First-principles data

Within r²SCAN ΔSCF on r²SCAN+rVV10 geometries, a surface Ru atom (bonded to 9 Ru; 1.2 Å below the surface's top heavy atom; one of 4 alike) of Ru(0001), with a quarter layer of O in hcp hollows (2×2) is found to have a binding energy of the Ru 3d5/2 photoemission line (zero at the Fermi level, calibrated using one measured line) of 279.49 eV, a Ru 3d5/2 core-level shift with respect to the substrate line of -0.51 eV, an initial-state Ru 3d5/2 chemical shift referenced to the substrate signal of -0.44 eV and a final-state relaxation term in BE(Ru 3d5/2) − BE(substrate Ru 3d5/2) of -0.07 eV.
Within RPBE//r²SCAN+rVV10, the reaction O-H* + O-Zr(NMe2)3* → (O)2Zr(NMe2)2* + HNMe2 (later ligand exchange; following O-H* + Zr(NMe2)4 → O-Zr(NMe2)3* + HNMe2; the grafted Zr is bonded to one O and one OH of the surface) on amorphous InGaZnO4 with 6.9 OH per nm² (1.16 nm² cell) (remark: r2SCAN+rVV10 missed its lab check on barriers; a lower path may exist; may be largely strain; one patch of a glass that a learned potential made; the saddle may be that of another motion) is found to have an activation energy referenced to an intermediate of 0.09 eV.
Within transition-state theory on ωB97M-V//r²SCAN+rVV10, the reaction O-[C4H12NSi]* + Ru(dmpd)2 → O-Ru(dmpd)* + [C4H12NSi]dmpd (Ru(dmpd)2 = bis(2,4-dimethylpentadienyl)ruthenium) at a full inhibitor layer of bis(dimethylamino)dimethylsilane (bound by SiMe2(NMe2)2 + H* → SiC4H12N* + C2H7N; 2.1 per nm²), less one molecule per cell, on a-SiO$_2$ with a surface OH coverage of 4.1 per nm² (cell footprint 1.45 nm², gas pressure set to 10 Pa) (remark: not checked against measurements; from a constrained structure, not a true saddle; one patch of a glass that a learned potential made; the final products' energy is unknown; the reference layer relaxed to a lower form; the slab has a lower form; with estimated vibrations) is found to have a base-10 logarithm of the per-site net rate in s⁻¹ at 150 °C, assuming no competing reactions of -46.5, a base-10 logarithm of the per-site net rate in s⁻¹ at 250 °C, assuming no competing reactions of -37.9 and a base-10 logarithm of the per-site net rate in s⁻¹ at 350 °C, assuming no competing reactions of -32.0.